First-principles data

At the B2GP-PLYP-D3(BJ)//ωB97X-D3(BJ) level, the splitting of a free SnF(OH)2 molecule into neutral Sn(OH)2 and F fragments (remark: not checked against measurements) shows a bond dissociation energy at 0 K of 2.78 eV.
According to B2GP-PLYP-D3(BJ)//ωB97X-D3(BJ), Ag–O2CH bond cleavage in gas-phase Ag(O2CH) (remark: not checked against measurements) has a bond dissociation energy at 0 K of 3.20 eV.
At the PBE0-D3(BJ)//ωB97X-D3(BJ) level, the gas-phase dissociation CdH → Cd + H (remark: not checked against measurements) shows a bond dissociation energy at 0 K of 0.77 eV.
According to ωB97M-V//ωB97X-D3(BJ), the gas-phase dissociation SnF4(SMe2) → SnF4 + Me2S (remark: not checked against measurements) has a bond dissociation energy at 0 K of 0.99 eV.
At the PBE0-D3(BJ)//ωB97X-D3(BJ) level, the removal of OAc from gaseous Fe(OAc)2 to leave Fe(OAc) (remark: not checked against measurements; a ground state's spin is unsure) shows a bond dissociation energy at 0 K of 4.67 eV.
At the CCSD(T)//ωB97X-D3(BJ) level, the gas-phase dissociation GeF2Br2 → GeFBr2 + F (remark: not checked against measurements) shows a bond dissociation energy at 0 K of 5.19 eV.
According to CCSD(T)//ωB97X-D3(BJ), the splitting of a free BFBr2 molecule into neutral BFBr and Br fragments (remark: not checked against measurements) has a bond dissociation energy at 0 K of 4.27 eV.
At the CCSD(T)//ωB97X-D3(BJ) level, the splitting of a free RuO2I molecule into neutral RuO2 and I fragments (remark: not checked against measurements; some of this molecule's thresholds have a large triples correction) shows a bond dissociation energy at 0 K of 2.28 eV.